Computed values

[r²SCAN+rVV10] wurtzite-type AlN with magnesium substituted on 12.5% and germanium on 12.5% of the cation sites, stress-free, Al36Mg6Ge6N48 SQS supercell, one configuration (remark: this method missed its lab check): electronic dielectric constant in the basal plane = 4.38, out-of-plane optical dielectric constant (parallel to c) = 4.58
[HSE06] wurtzite-structure GaN with 16.7% of its cation sites occupied by Y, stress-free, Ga40Y8N48 SQS supercell, one configuration (remark: the same calculation in r2SCAN+rVV10 missed its lab check): electronic dielectric constant in the basal plane = 5.37, out-of-plane optical dielectric constant (parallel to c) = 5.47
[r²SCAN+rVV10] wurtzite Zn0.67Mg0.33O with Y on 8.33% of the cation sites and compensating vacancies on 4.17% of the cation sites, stress-free, one quasi-random Zn26Mg16Y4O48 cell (remark: this method missed its lab check): electronic dielectric constant in the basal plane = 3.61, out-of-plane optical dielectric constant (parallel to c) = 3.69
[r²SCAN+rVV10] wurtzite-structure GaN with 33.3% of its cation sites occupied by In, (0001) film, 0% biaxial strain, one Ga32In16N48 SQS (remark: this method missed its lab check): electronic dielectric constant in the basal plane = 6.14, out-of-plane optical dielectric constant (parallel to c) = 6.34
[r²SCAN+rVV10] wurtzite-structure AlN with 33.3% of its cation sites occupied by In, (0001) film, -3% biaxial strain, one Al32In16N48 SQS (remark: this method missed its lab check): electronic dielectric constant in the basal plane = 4.91, out-of-plane optical dielectric constant (parallel to c) = 5.26
[r2SCAN] wurtzite-structure Ga0.75Sc0.25N with 8.33% of its cation sites occupied by In, stress-free, Ga32Sc12In4N48 SQS supercell, one configuration (remark: the same calculation in r2SCAN+rVV10 missed its lab check): electronic dielectric constant in the basal plane = 5.77, out-of-plane optical dielectric constant (parallel to c) = 5.94
[PBEsol] wurtzite AlN with B on 8.33% of the cation sites and La on 8.33% of the cation sites, stress-free, one quasi-random Al40B4La4N48 cell (remark: the same calculation in r2SCAN+rVV10 missed its lab check): electronic dielectric constant in the basal plane = 5.27, out-of-plane optical dielectric constant (parallel to c) = 5.35
[r2SCAN] wurtzite GaN with Zn on 4.17% of the cation sites and Ge on 4.17% of the cation sites, stress-free, one quasi-random Ga44Zn2Ge2N48 cell (remark: the same calculation in r2SCAN+rVV10 missed its lab check): electronic dielectric constant in the basal plane = 5.42, out-of-plane optical dielectric constant (parallel to c) = 5.59
[HSE06] wurtzite-type AlN with zinc substituted on 12.5% and tin on 12.5% of the cation sites, stress-free, Al36Zn6Sn6N48 SQS supercell, one configuration (remark: the same calculation in r2SCAN+rVV10 missed its lab check): electronic dielectric constant in the basal plane = 4.59, out-of-plane optical dielectric constant (parallel to c) = 4.81
[LDA] wurtzite AlN with Y on 25% of the cation sites, with the dopants filling whole columns along c, stress-free, Al36Y12N48 cell (remark: the same calculation in r2SCAN+rVV10 missed its lab check): electronic dielectric constant in the basal plane = 5.41, out-of-plane optical dielectric constant (parallel to c) = 5.35
[r2SCAN] wurtzite-type Al0.75Sc0.25N with zinc substituted on 2.08% and hafnium on 2.08% of the cation sites, stress-free, Al34Sc12HfZnN48 SQS supercell, one configuration (remark: the same calculation in r2SCAN+rVV10 missed its lab check): electronic dielectric constant in the basal plane = 4.87, out-of-plane optical dielectric constant (parallel to c) = 5.08
[r2SCAN] wurtzite AlN with Ca on 16.7% of the cation sites and Zr on 16.7% of the cation sites, stress-free, one quasi-random Al32Ca8Zr8N48 cell (remark: the same calculation in r2SCAN+rVV10 missed its lab check): electronic dielectric constant in the basal plane = 5.08, out-of-plane optical dielectric constant (parallel to c) = 5.23
[LDA] wurtzite-type Al0.75Sc0.25N doped with zinc on 4.17% of the cation sites and oxygen on 4.17% of the anion sites, stress-free, Al34Sc12Zn2N46O2 SQS supercell, one configuration (remark: the same calculation in r2SCAN+rVV10 missed its lab check): electronic dielectric constant in the basal plane = 5.15, out-of-plane optical dielectric constant (parallel to c) = 5.39
[LDA] wurtzite-type AlN with magnesium substituted on 8.33% and zirconium on 8.33% of the cation sites, (0001) film, +3% biaxial strain, one Al40Mg4Zr4N48 SQS (remark: the same calculation in r2SCAN+rVV10 missed its lab check): electronic dielectric constant in the basal plane = 4.97, out-of-plane optical dielectric constant (parallel to c) = 5.26
[r²SCAN+rVV10] wurtzite-type GaN with calcium substituted on 25% and zirconium on 25% of the cation sites, stress-free, Ga24Ca12Zr12N48 SQS supercell, one configuration (remark: this method missed its lab check): electronic dielectric constant in the basal plane = 6.00, out-of-plane optical dielectric constant (parallel to c) = 6.10
[r²SCAN+rVV10] w-AlN with 6.25% Si and 2.08% compensating vacancies on the cation sublattice, (0001) film, -1% biaxial strain, one Al44Si3N48 SQS (remark: this method missed its lab check): electronic dielectric constant in the basal plane = 4.18, out-of-plane optical dielectric constant (parallel to c) = 4.39
[HSE06] wurtzite-structure Al0.83Sc0.17N with 33.3% of its cation sites occupied by Ga, stress-free, Al24Ga16Sc8N48 SQS supercell, one configuration (remark: the same calculation in r2SCAN+rVV10 missed its lab check): electronic dielectric constant in the basal plane = 4.76, out-of-plane optical dielectric constant (parallel to c) = 4.92
[r²SCAN+rVV10] wurtzite-type AlN with calcium substituted on 8.33% and vanadium on 4.17% of the cation sites, stress-free, Al42Ca4V2N48 SQS supercell, one configuration (remark: this method missed its lab check): electronic dielectric constant in the basal plane = 4.63, out-of-plane optical dielectric constant (parallel to c) = 4.85
[r²SCAN+rVV10] wurtzite-structure AlN with 33.3% of its cation sites occupied by Sc, (0001) film, +1% biaxial strain, one Al32Sc16N48 SQS (remark: this method missed its lab check): electronic dielectric constant in the basal plane = 4.99, out-of-plane optical dielectric constant (parallel to c) = 5.25
[r2SCAN] wurtzite-structure ZnO with 8.33% of its cation sites occupied by Be, (0001) film, -1% biaxial strain, one Zn44Be4O48 SQS (remark: the same calculation in r2SCAN+rVV10 missed its lab check): electronic dielectric constant in the basal plane = 4.12, out-of-plane optical dielectric constant (parallel to c) = 4.24
[PBEsol] wurtzite-structure AlN with 33.3% of its cation sites occupied by La, (0001) film, +3% biaxial strain, one Al32La16N48 SQS (remark: the same calculation in r2SCAN+rVV10 missed its lab check): electronic dielectric constant in the basal plane = 6.65, out-of-plane optical dielectric constant (parallel to c) = 6.59
[HSE06] wurtzite AlN with Li on 8.33% of the cation sites and Ti on 16.7% of the cation sites, stress-free, one quasi-random Al36Ti8Li4N48 cell (remark: the same calculation in r2SCAN+rVV10 missed its lab check): electronic dielectric constant in the basal plane = 4.73, out-of-plane optical dielectric constant (parallel to c) = 4.97
[HSE06] wurtzite-type GaN with zinc substituted on 16.7% and niobium on 8.33% of the cation sites, stress-free, Ga36Zn8Nb4N48 SQS supercell, one configuration (remark: the same calculation in r2SCAN+rVV10 missed its lab check): electronic dielectric constant in the basal plane = 5.49, out-of-plane optical dielectric constant (parallel to c) = 5.67
[LDA] AlN (wurtzite), (0001) epitaxial film, in-plane biaxial strain -3% (remark: the same calculation in r2SCAN+rVV10 missed its lab check): electronic dielectric constant in the basal plane = 4.38, out-of-plane optical dielectric constant (parallel to c) = 4.68
[LDA] wurtzite-structure GaN with 25% of its cation sites occupied by Sc, (0001) film, +1% biaxial strain, one Ga36Sc12N48 SQS (remark: the same calculation in r2SCAN+rVV10 missed its lab check): electronic dielectric constant in the basal plane = 6.10, out-of-plane optical dielectric constant (parallel to c) = 6.26
[PBEsol] wurtzite GaN with Ca on 25% of the cation sites and Si on 25% of the cation sites, stress-free, one quasi-random Ga24Ca12Si12N48 cell (remark: the same calculation in r2SCAN+rVV10 missed its lab check): electronic dielectric constant in the basal plane = 5.72, out-of-plane optical dielectric constant (parallel to c) = 5.78
[r²SCAN+rVV10] wurtzite AlN with Dy on 16.7% of the cation sites, stress-free, one quasi-random Al40Dy8N48 cell (remark: this method missed its lab check): electronic dielectric constant in the basal plane = 4.77, out-of-plane optical dielectric constant (parallel to c) = 4.90
[LDA] wurtzite-type Al0.75Sc0.25N doped with calcium on 2.08% of the cation sites and oxygen on 2.08% of the anion sites, stress-free, Al35Sc12CaN47O SQS supercell, one configuration (remark: the same calculation in r2SCAN+rVV10 missed its lab check): electronic dielectric constant in the basal plane = 5.16, out-of-plane optical dielectric constant (parallel to c) = 5.39
[HSE06] wurtzite-type GaN doped with beryllium on 8.33% of the cation sites and oxygen on 8.33% of the anion sites, stress-free, Ga44Be4N44O4 SQS supercell, one configuration (remark: the same calculation in r2SCAN+rVV10 missed its lab check): electronic dielectric constant in the basal plane = 4.88, out-of-plane optical dielectric constant (parallel to c) = 5.00
[HSE06] wurtzite ZnO with Na on 4.17% of the cation sites and In on 4.17% of the cation sites, stress-free, one quasi-random Zn44Na2In2O48 cell (remark: the same calculation in r2SCAN+rVV10 missed its lab check): electronic dielectric constant in the basal plane = 3.71, out-of-plane optical dielectric constant (parallel to c) = 3.76
[HSE06] wurtzite-type AlN doped with titanium on 4.17% of the cation sites and carbon on 4.17% of the anion sites, stress-free, Al46Ti2C2N46 SQS supercell, one configuration (remark: the same calculation in r2SCAN+rVV10 missed its lab check): electronic dielectric constant in the basal plane = 4.32, out-of-plane optical dielectric constant (parallel to c) = 4.64
[r²SCAN+rVV10] wurtzite GaN with Sc on 20.8% of the cation sites, stress-free, one quasi-random Ga38Sc10N48 cell (remark: this method missed its lab check): electronic dielectric constant in the basal plane = 5.64, out-of-plane optical dielectric constant (parallel to c) = 5.78